| compound | system | functional | remark | result |
|---|---|---|---|---|
| amorphous In-Ga oxide (In:Ga = 1:1) | In atom (with a share of the trapped electrons; neighbours O at 2.15, 2.17, 2.18 and 2.23 Å; nearest metal In at 2.96 Å; 3.28 Å from the defect) at interstitial H (charge -1; as a hydroxyl; nearest metals Ga at 2.4 Å, In at 2.5 Å, In at 2.6 Å, Ga at 3.1 Å and In at 3.2 Å) | LAK ΔSCF on r2SCAN geometries | not checked against measurements; a learned potential made the glass; metals trap two of the electrons, and in HSE06 such forms are almost never as stable as charge +1; includes a lasting rearrangement of the glass; without the cell's charged background, about 0.2 eV higher per unit of positive charge | core-level In 3d binding-energy shift (relative to its element's mean in the defect-free film) 0.03 eV |
| LaAlO3 (amorphous) | reaction Al-O + H2 → Al-H + H-O of one molecule with one Al-O bond, at one 1.78 Å bond picked for a low transition state, with the attacked Al bonded to 4 O, and the leaving O to 3 Al and 1 La at angles of 91°, 92° and 175° to the bond | PBE0-D3(BJ) on r2SCAN+rVV10 geometries | not checked against measurements; a learned potential made the glass; the search is unsure in glasses with a metal | energy of the molecule beside the bond before it reacts (relative to the free gas and the empty glass) -0.08 eV |
| initially bare α-Al2O3(1-102), after replacing 1.6 O per nm² by S | reaction O(surface) + H2S(g) → S(surface) + H2O(g), 1.22 nm² cell | RPBE//r2SCAN+rVV10 | not checked against measurements | mean reaction energy (from zero up to this coverage) 0.62 eV; mean reaction energy (from 0.8 per nm² up to this coverage) 0.64 eV |
| gaseous InH2(tBu) | name: (tert-butyl)dihydridoindium | binary-encounter-Bethe (BEB) theory on G0W0 levels//ωB97X-D3(BJ) | not checked against measurements | total electron-impact ionization cross section at 10 eV 0.239 Å²; total electron-impact ionization cross section at 12 eV 0.912 Å²; total electron-impact ionization cross section at 15 eV 2.77 Å²; total electron-impact ionization cross section at 20 eV 6.73 Å²; total electron-impact ionization cross section at 30 eV 12.2 Å²; total electron-impact ionization cross section at 50 eV 16.6 Å² |
| clean α-quartz SiO2(0001) with siloxane-bridge termination | etch step (*O)3SiF + HF(g) + NH3(g) → (*O)2SiF2 + *OH + NH3(g) (HF breaking the Si-O back bond, with NH3 as the proton's relay; once the site has reacted with 1 HF), 1.44 nm² cell | r2SCAN+rVV10 | - | zero-point correction to the activation barrier (from the adsorbed state) -0.04 eV; zero-point correction to the transition-state energy (relative to the separated reactants) 0.12 eV; zero-point correction to the co-adsorption energy of both molecules before reaction 0.16 eV; zero-point correction to the reaction energy (from the separated reactants to the separated products) 0.09 eV |
| Si(111) with a single hydrogen atom chemisorbed on each first-layer silicon atom | etch step (*Si)3Si(OCH3) + H2O(g) → (*Si)2Si(OCH3)(OH) + *SiH (H2O breaking the Si-Si back bond), 1.15 nm² cell | RPBE//r2SCAN+rVV10 | not checked against measurements | adsorption energy before reaction (negative if bound) -0.03 eV; reaction energy (from the separated reactants to the product) 0.54 eV |
| amorphous In-Ga-Zn oxide (In:Ga:Zn = 2:1:3) | In atom (bonded to 6 O; 3.63 Å from the defect) at two interstitial H from a split H2 (charge 0; as one H on metal and a hydroxyl; the metals nearest to either H are Zn at 1.7 Å, Zn at 1.8 Å, Zn at 2.2 Å, In at 2.6 Å and In at 2.8 Å) | HSE06 on r2SCAN geometries | such values missed their lab check, which had only other elements; a learned potential made the glass | quadrupole coupling C_Q of ¹¹⁵In 99 MHz |
| ferroelectric orthorhombic hafnium oxide | La–vacancy defect pair (La_Hf–V_O), charge 0, spin 1/2, on the O site with 3 Hf at a mean 2.10 Å, about C1 symmetry, nucleus: Hf with 6 O at 2.03 to 2.21 Å, 3.57 Å from the atom with the most spin | r2SCAN on HSE06 geometries | the electron may be partly the host's own | net spin on the atom (in its Voronoi cell) 0.167 electrons |
| β-PbF2(111) slab | reaction PbBr2* → Pb vacancy + PbBr2(g) at a top Pb atom (originally bonded to 7 F), 1.35 nm² cell | rev-vdW-DF2//r2SCAN+rVV10 | not checked against measurements; may include a rearrangement of the surface; the vacancy's form may be peculiar to r2SCAN+rVV10 | desorption energy of the etch product 2.56 eV |
| (21-31) twin-matrix interface in HCP hafnium | - | PBEsol + spin-orbit coupling + Landauer transport | the same calculation in r2SCAN missed its lab check; may depend on the cell's size | specific resistance 2.92 fΩ m²; mean electron reflection probability 59.7 %; Landauer conductance per area 0.2043 ×10¹⁵ S/m² |
| bilayer of GaSe-type GaInS2 (S-Ga-In-S from the bottom) on GaSe sliding from AbbA BccB to AbbA CaaC stacking | sites lettered from the bottom, anions in capitals, strained to a common lattice | r2SCAN+rVV10 | not checked against measurements | interlayer binding energy (in AbbA BccB stacking) 14.97 meV/Å²; sliding barrier (out of AbbA BccB stacking) 15.44 meV per unit cell; sliding barrier per area (out of AbbA BccB stacking) 1.281 meV/Å²; sliding barrier (out of AbbA CaaC stacking) 14.72 meV per unit cell |
| clean C54-TiSi2(001) | surface Ti atom (bonded to H and 8 Si, and to Si of the adsorbate; 0.1 Å above the adsorbate-free surface's top heavy atom) beside intact adsorbed SiH3(NiPr2), coverage 0.64 per nm² | r2SCAN+rVV10 | the thin slab distorts; the surface is metastable, as it has a lower form; a bond of the surface opens | bond length Ti-H 1.84 Å; shortest bond length Ti-Si 2.60 Å; longest bond length Ti-Si 2.85 Å; bond length Ti-Si (to the adsorbate) 2.62 Å |
| a-GaZnO (Ga:Zn = 1:1) | O atom (bonded to 2 Ga and 2 Zn; 3.49 Å from the defect) at interstitial H (charge +1; as a hydroxyl; nearest metals Zn at 2.3 Å, Ga at 2.6 Å, Ga at 2.6 Å, Zn at 2.6 Å and Zn at 2.7 Å) | r²SCAN | not checked against measurements; a learned potential made the glass; without the cell's charged background, about 0.2 eV higher per unit of positive charge; with the core hole its sign may differ | initial-state O 1s binding-energy shift (relative to its element's mean in the defect-free film) 0.52 eV; initial-state O 1s binding-energy shift (relative to the same atom without the defect) 0.26 eV |
| a-GaZnO (Ga:Zn = 2:1) | Ga atom (bonded to 5 O; to 4 O without the defect; 3.40 Å from the defect) at an O vacancy (charge +2; the missing O was bonded to 2 Ga and 1 Zn; nearest metals Zn at 2.2 Å, Ga at 2.9 Å, Ga at 3.4 Å, Ga at 3.4 Å and Zn at 3.4 Å) | HSE06 on r2SCAN geometries | such values missed their lab check; a learned potential made the glass; includes a lasting rearrangement of the glass; the sign means little, as η is near 1 | quadrupole coupling C_Q of ⁷¹Ga -8.8 MHz |
| surface dissociation step H2O2(ad) → 2 OH(ad) on cobalt(0001) | - | RPBE//rev-vdW-DF2 | only an estimate, as no saddle converged | activation barrier from the adsorbed reactant 0.14 eV; energy of the transition state relative to the gas-phase reactant 0.09 eV |
| amorphous silicon oxyfluoride (SiOF) whose F atomic fraction is 7% (represented by Si36F8O68) | reaction Si-F + H2S → Si-SH + HF of one molecule with one Si-F bond, at one 1.58 Å bond picked for a low transition state, with the attacked Si bonded to 1 F and 3 O, and the leaving F to 1 Si | r2SCAN on r2SCAN+rVV10 geometries | not checked against measurements; the glass is a bond-switching model | energy of the molecule beside the bond before it reacts (relative to the free gas and the empty glass) -0.23 eV |
| H-terminated Ge(100)-(2×1) (one H per dimer atom) | etch step (*Ge)2(*GeH)Ge• + Cl2(g) → (*Ge)2(*GeH)GeCl + Cl(g) (the dangling bond taking Cl from Cl2), 1.28 nm² cell | rev-vdW-DF2//r2SCAN+rVV10 | not checked against measurements; other bonds change too | desorption energy of the gaseous product 1.78 eV |
| β-Si3N4(10-10) terminated by 4.5 NH2 and 4.5 NH per nm², after substitution of 1.5 NH2 per nm² by Br | reaction NH2(surface) + 1/2 Br2(g) → Br(surface) + 1/2 N2(g) + H2(g), 1.32 nm² cell | HSE06//r2SCAN+rVV10 | not checked against measurements | mean reaction energy (from zero up to this coverage) 0.42 eV |
| hafnon (hafnium silicate) | Au-on-Si substitution | r2SCAN with HSE06 band edges | spin-orbit coupling matters here, and is left out; less sure for a partly filled d or f shell; the host's gap may be too narrow | transition level above valence band (-2/-3) 4.30 eV; transition level below conduction band (-2/-3) 2.95 eV |
| a-InZnO (In:Zn = 1:3) | O atom (bonded to 2 In and 2 Zn at 2.01 to 2.21 Å), defect-free, quenched sample 5 | r2SCAN with semicore states | such values missed their lab check; a learned potential made the glass | quadrupole coupling C_Q of ¹⁷O 1.80 MHz |
| W(110) (clean surface) | ordered monolayer of the carboxylic acid C13H23F3O2 (R-COOH → RCOO* + ½ H2, R = 12,12,12-trifluorododecyl), 3.54 molecules per nm², 1 per cell | rev-vdW-DF2 | a carboxylate has bent over, and binds through its carbon too | number of gauche bonds in the tails 0 per cell; mean number of bonds to the surface 6 per molecule; mean bond length from the molecule's O to the surface's W 2.18 Å; mean bond length from the molecule's C to the surface's W 2.47 Å |
| OH/H2O-terminated AlN(0001) (3:1 ratio, all surface Al atoms capped) | band of the Al-O stretch of OH2 bonded to Al (mixed with the motion of the slab's own bonds; 3 modes per cell), 1.0 nm² cell | r2SCAN+rVV10 | not checked against measurements; the slab has an unscreened polarization field; noisy force constants | infrared intensity (per cell, field normal to the surface) 9.5 km/mol |
| bare bixbyite In2O3(111) | surface In atom (bonded to 5 O, and to S of the adsorbate; 0.8 Å below the adsorbate-free surface's top heavy atom; one of 2 alike) beside reacted H2S (split into SH (on In) and H (on O)), coverage 0.56 per nm² | PBEsol ΔSCF on r2SCAN+rVV10 geometries | its lab check passed, but had no case like this; its calibration, in a metal, may not carry over; other products may be lower | core-level In 3d5/2 binding energy (from the vacuum level of the adsorbate-free surface, calibrated to one measured line) 449.43 eV |
| bare GaN(10-10) | band of the symmetric C-H stretch of CH3 bonded to N (2 modes per cell) at the reacting site after the step SiMe3(NMe2) → SiMe3* + NMe2*, 1.0 nm² cell | GGA-PBEsol | the product may have lower forms | harmonic wavenumber (intensity-weighted mean) 2845 cm-1 |